Q: What does DFT (PBEsol) give for RuCo$_{2}$Ni$_{2}$ [R$\bar{3}$m] (under biaxial strain of +1.6% in the (0001) plane) (remark: without LO-TO splitting)?
A: The highest zone-center phonon frequency is 293 cm-1.